Computed values

low-density a-InGaZnO4 (ρ = 4.75 g/cm³), In atom (neighbours O at 2.11, 2.13, 2.20, 2.24, 2.25 and 2.38 Å; nearest metal Ga at 3.04 Å; 3.68 Å from the defect) at interstitial H (charge 0; as a hydroxyl; nearest metals Ga at 2.4 Å, Zn at 2.6 Å, In at 2.7 Å, Ga at 3.2 Å and Zn at 3.2 Å)
functional: LAK on r2SCAN geometries
remark: a learned potential made the glass; it may ionize in a larger cell
s contribution to the local spin moment in the PAW sphere: 0.007 electrons
α minus β p-electron population in the atom's PAW sphere: 0.000 electrons
on-site d spin population (PAW sphere): 0.001 electrons

a-InGaZnO (In:Ga:Zn = 1:2:1), Zn atom (neighbours O at 1.90, 1.93, 2.01 and 2.13 Å; nearest metal Ga at 2.96 Å; 6.19 Å from the defect) at an O vacancy holding one H (charge 0; as H on metal; the missing O was bonded to 1 In and 2 Ga; nearest metals Ga at 1.8 Å, Ga at 2.3 Å, Ga at 3.1 Å, In at 3.4 Å and Ga at 3.5 Å)
functional: r2SCAN
remark: a learned potential made the glass; this form is never the stable one in HSE06
s contribution to the local spin moment in the PAW sphere: 0.003 electrons
α minus β p-electron population in the atom's PAW sphere: 0.003 electrons
on-site d spin population (PAW sphere): 0.003 electrons

In-Ga-O in the amorphous phase (In:Ga at. ratio 1:5), Ga atom (neighbours O at 1.79, 1.83, 1.85 and 1.90 Å; nearest metal Ga at 2.89 Å; 3.77 Å from the defect) at an O vacancy holding one H (charge 0; as H on metal; the missing O was bonded to 1 In and 2 Ga; nearest metals Ga at 1.7 Å, In at 1.9 Å, Ga at 2.3 Å, Ga at 3.3 Å and In at 3.4 Å)
functional: LAK on r2SCAN geometries
remark: a learned potential made the glass; this form is never the stable one in HSE06
s contribution to the local spin moment in the PAW sphere: 0.004 electrons
α minus β p-electron population in the atom's PAW sphere: 0.004 electrons
on-site d spin population (PAW sphere): 0.001 electrons

a-InGaZnO (In:Ga:Zn = 2:3:1), In atom (neighbours O at 2.11, 2.12, 2.14, 2.17 and 2.28 Å; nearest metal Ga at 3.11 Å; 4.2 Å from the defect) at an O vacancy with one H 2.3 Å away (charge 0; as H on metal; the missing O was bonded to 2 In and 1 Ga; the metals nearest to the vacant site are Ga at 1.7 Å, In at 1.8 Å, In at 2.5 Å, Ga at 2.9 Å and Zn at 3.1 Å)
functional: LAK on r2SCAN geometries
remark: a learned potential made the glass; this form is never the stable one in HSE06
s contribution to the local spin moment in the PAW sphere: 0.002 electrons
α minus β p-electron population in the atom's PAW sphere: 0.002 electrons
on-site d spin population (PAW sphere): 0.000 electrons

a-InGaZnO (In:Ga:Zn = 2:1:1), In atom (neighbours O at 2.10, 2.19, 2.20, 2.21 and 2.28 Å; H at 2.01 Å; nearest metal Zn at 3.17 Å; 2.01 Å from the defect) at an O vacancy holding one H (charge 0; as H on metal; the missing O was bonded to 3 In and 1 Zn; nearest metals In at 2.0 Å, In at 2.1 Å, In at 2.4 Å, Zn at 2.5 Å and Zn at 3.5 Å)
functional: LAK on r2SCAN geometries
remark: a learned potential made the glass; it may ionize in a larger cell; this form is never the stable one in HSE06
s contribution to the local spin moment in the PAW sphere: 0.023 electrons
α minus β p-electron population in the atom's PAW sphere: 0.021 electrons
on-site d spin population (PAW sphere): 0.007 electrons

In-Ga-O in the amorphous phase (In:Ga at. ratio 1:2), In atom (neighbours O at 2.09, 2.10, 2.18, 2.26 and 2.27 Å; nearest metal Ga at 3.04 Å; 3.14 Å from the defect) at an O vacancy (charge +1; the missing O was bonded to 3 Ga; nearest metals Ga at 1.6 Å, Ga at 1.8 Å, Ga at 2.1 Å, In at 3.1 Å and Ga at 3.6 Å)
functional: LAK on r2SCAN geometries
remark: a learned potential made the glass; it may ionize in a larger cell; this form is never the stable one in HSE06
s contribution to the local spin moment in the PAW sphere: 0.003 electrons
α minus β p-electron population in the atom's PAW sphere: 0.001 electrons
on-site d spin population (PAW sphere): 0.001 electrons

amorphous Ga-Zn oxide (Ga:Zn = 5:1), O atom (neighbours Ga at 1.81 Å (which has 4 O), Ga at 1.85 Å (5 O), Zn at 1.95 Å (4 O); 3.09 Å from the defect) at an O vacancy holding one H (charge 0; as H on metal; the missing O was bonded to 2 Ga and 2 Zn; nearest metals Zn at 1.8 Å, Ga at 1.9 Å, Ga at 2.0 Å, Zn at 2.2 Å and Ga at 3.3 Å)
functional: r2SCAN
remark: a learned potential made the glass; it may ionize in a larger cell; this form is never the stable one in HSE06
s contribution to the local spin moment in the PAW sphere: 0.007 electrons
α minus β p-electron population in the atom's PAW sphere: 0.051 electrons

a-InGaZnO (In:Ga:Zn = 1:4:1), H atom (neighbours Ga at 1.82 Å (which has 4 O), Ga at 1.85 Å (5 O); nearest O at 2.64 and 2.69 Å) at an O vacancy holding one H (charge 0; as H on metal; the missing O was bonded to 2 Ga; nearest metals Ga at 1.7 Å, Ga at 2.1 Å, Ga at 2.7 Å, Zn at 2.8 Å and Zn at 3.1 Å)
functional: HSE06 on r2SCAN geometries
remark: a learned potential made the glass; it may ionize in a larger cell; this form is never the stable one in HSE06
s contribution to the local spin moment in the PAW sphere: 0.032 electrons

amorphous In-Ga-Zn oxide (In:Ga:Zn = 5:1:6), In atom (neighbours O at 2.08, 2.12, 2.13, 2.15 and 2.17 Å; nearest metal Zn at 3.02 Å; 4.37 Å from the defect) at an O vacancy with one H 2.4 Å away (charge 0; as H on metal; the missing O was bonded to 2 In and 2 Zn; the metals nearest to the vacant site are In at 1.8 Å, In at 2.0 Å, In at 2.5 Å, Zn at 2.5 Å and Zn at 2.8 Å)
functional: r2SCAN
remark: a learned potential made the glass; it may ionize in a larger cell; this form is never the stable one in HSE06
s contribution to the local spin moment in the PAW sphere: 0.002 electrons
α minus β p-electron population in the atom's PAW sphere: 0.002 electrons
on-site d spin population (PAW sphere): 0.001 electrons

Ga-Zn-O in the amorphous phase (Ga:Zn at. ratio 1:1), Ga atom (neighbours O at 1.83, 1.84, 1.85 and 1.86 Å; nearest metal Ga at 2.99 Å; 4.79 Å from the defect) at an O vacancy holding one H (charge 0; as H on metal; the missing O was bonded to 1 Ga and 3 Zn; nearest metals Zn at 1.8 Å, Ga at 1.9 Å, Zn at 1.9 Å, Zn at 2.0 Å and Zn at 3.7 Å)
functional: r2SCAN
remark: a learned potential made the glass; it may ionize in a larger cell; this form is never the stable one in HSE06
s contribution to the local spin moment in the PAW sphere: 0.004 electrons
α minus β p-electron population in the atom's PAW sphere: 0.003 electrons
on-site d spin population (PAW sphere): 0.001 electrons

amorphous In-Zn oxide (In:Zn = 1:5), Zn atom (neighbours O at 1.92, 1.96 and 1.97 Å; nearest metal Zn at 2.91 Å; 4.09 Å from the defect) at an O vacancy holding one H (charge 0; as H on metal; the missing O was bonded to 1 In and 3 Zn; nearest metals Zn at 1.9 Å, Zn at 2.2 Å, Zn at 2.2 Å, In at 2.7 Å and Zn at 3.1 Å)
functional: LAK on r2SCAN geometries
remark: a learned potential made the glass; it may ionize in a larger cell; this form is never the stable one in HSE06
s contribution to the local spin moment in the PAW sphere: 0.035 electrons
α minus β p-electron population in the atom's PAW sphere: 0.038 electrons
on-site d spin population (PAW sphere): 0.008 electrons

a-InGaZnO (In:Ga:Zn = 1:1:2), Zn atom (neighbours O at 1.88, 1.93 and 2.10 Å; H at 1.80 Å; nearest metal In at 2.75 Å; 1.8 Å from the defect) at an O vacancy holding one H (charge 0; as H on metal; the missing O was bonded to 3 In and 1 Zn; nearest metals Zn at 1.9 Å, In at 2.0 Å, In at 2.3 Å, In at 2.6 Å and Zn at 3.7 Å)
functional: r2SCAN
remark: a learned potential made the glass; it may ionize in a larger cell; this form is never the stable one in HSE06
s contribution to the local spin moment in the PAW sphere: 0.008 electrons
α minus β p-electron population in the atom's PAW sphere: 0.006 electrons
on-site d spin population (PAW sphere): 0.014 electrons

amorphous Ga-Zn oxide (Ga:Zn = 2:1), H atom (neighbours Ga at 1.63 Å (which has 3 O), Zn at 1.87 Å (3 O); nearest O at 2.77 and 2.81 Å) at an O vacancy holding one H (charge 0; as H on metal; the missing O was bonded to 2 Ga and 1 Zn; nearest metals Zn at 1.7 Å, Ga at 1.8 Å, Ga at 2.2 Å, Zn at 3.8 Å and Zn at 3.8 Å)
functional: LAK on r2SCAN geometries
remark: a learned potential made the glass; the structure isn't a minimum in HSE06; it may ionize in a larger cell; this form is never the stable one in HSE06
s contribution to the local spin moment in the PAW sphere: 0.009 electrons

Ga-Zn-O in the amorphous phase (Ga:Zn at. ratio 1:5), Zn atom (neighbours O at 1.94, 1.94, 1.94 and 2.11 Å; nearest metal Zn at 2.86 Å; 7.27 Å from the defect) at an O vacancy holding one H (charge 0; as H on metal; the missing O was bonded to 1 Ga and 2 Zn; nearest metals Zn at 1.8 Å, Zn at 2.1 Å, Zn at 2.7 Å, Ga at 2.7 Å and Zn at 2.8 Å)
functional: r2SCAN
remark: a learned potential made the glass; this form is never the stable one in HSE06
s contribution to the local spin moment in the PAW sphere: 0.002 electrons
α minus β p-electron population in the atom's PAW sphere: 0.003 electrons
on-site d spin population (PAW sphere): 0.003 electrons

amorphous In-Zn oxide (In:Zn = 2:1), O atom (neighbours Zn at 2.09 Å (which has 4 O), In at 2.10 Å (3 O), In at 2.17 Å (6 O), In at 2.27 Å (6 O); 3.16 Å from the defect) at an O vacancy holding one H (charge 0; as H on metal; the missing O was bonded to 3 In; nearest metals In at 1.8 Å, In at 2.3 Å, In at 2.3 Å, Zn at 3.1 Å and In at 3.5 Å)
functional: LAK on r2SCAN geometries
remark: a learned potential made the glass; it may ionize in a larger cell; this form is never the stable one in HSE06
s contribution to the local spin moment in the PAW sphere: 0.004 electrons
α minus β p-electron population in the atom's PAW sphere: 0.044 electrons